Simulation summary

With DFT (PBEsol), we obtain for Nb_4 cluster on the clean ZrN(100) surface (without surface reaction) (remark: the same calculation in r2SCAN+rVV10 missed its lab check) a total energy difference, heaped or upright configuration minus flat-lying configuration of 3.27 eV.
With RPBE, we obtain for Pt_5 cluster on the clean NiAl(110) surface (without surface reaction) (remark: the same calculation in r2SCAN+rVV10 missed its lab check; a larger cell may hold a lower, longer shape; rests on an intact structure that is metastable against reacting with the surface) a total energy difference, heaped or upright configuration minus flat-lying configuration of 0.79 eV.